Computed values

We ran r2SCAN on HSE06 geometries on the F-vacancy pair (F_O–V_Mg) in magnesium oxide (MgO) (charge +2, spin 3/2, about C2v symmetry, nucleus: O with 6 Mg at 2.08 to 2.14 Å, 5.12 Å from the atom with the most spin, mean of 2 alike) (remark: HSE06, which gave the structure, may spread the hole too far) and found that its ¹⁷O NQCC is -0.76 MHz and its ∫(ρ↑ − ρ↓) dV over the atom's Voronoi cell is 0.039 electrons. We ran r2SCAN on HSE06 geometries on the Si-Ta pair (Si_Zr–Ta_Zr) in monoclinic zirconia (charge 0, spin 1/2, about C1 symmetry, nucleus: O with 1 Si at 1.67 Å and 2 Zr at 2.12 to 2.20 Å, 1.67 Å from the atom with the most spin) (remark: this charge is never the stable one) and found that its ¹⁷O NQCC is -2.71 MHz and its ∫(ρ↑ − ρ↓) dV over the atom's Voronoi cell is 0.052 electrons. When the Nb-Si pair (Nb_Hf–Si_Hf) in m-hafnium oxide (charge -1, spin 1, about C1 symmetry, nucleus: O with 3 Hf at 2.11 to 2.24 Å and 1 Nb at 2.22 Å, 2.22 Å from the atom with the most spin) is calculated with r2SCAN on HSE06 geometries, the ¹⁷O NQCC is -0.77 MHz and the ∫(ρ↑ − ρ↓) dV over the atom's Voronoi cell is 0.067 electrons. When the Ca-F pair (Ca_Al–F_O) in alpha-alumina (charge -1, spin 1/2, about C1 symmetry, nucleus: O with 4 Al at 1.86 to 2.02 Å, 2.02 Å from the atom with the most spin) is calculated with r2SCAN on HSE06 geometries (remark: this charge is never the stable one), the ¹⁷O NQCC is 2.27 MHz and the ∫(ρ↑ − ρ↓) dV over the atom's Voronoi cell is 0.036 electrons. When Hf-site Ti (Ti_Hf) in zircon-type hafnium silicate (charge +1, spin 1/2, about C1 symmetry, nucleus: O with 1 Si at 1.61 Å, 1 Hf at 2.21 Å and 1 Ti at 2.23 Å, 2.5 Å from the atom with the most spin) is calculated with r2SCAN on HSE06 geometries, the ¹⁷O NQCC is 4.20 MHz and the ∫(ρ↑ − ρ↓) dV over the atom's Voronoi cell is 0.057 electrons. When Sb on Ge's site next to a vacancy of Ge in rutile GeO2 (P42/mnm) (charge -2, spin 1/2, about C1 symmetry, nucleus: O with 2 Ge at 1.91 Å, with the most spin) is calculated with PBEsol on HSE06 geometries (remark: the sign means little, as η is near 1), the ¹⁷O NQCC is -6.76 MHz.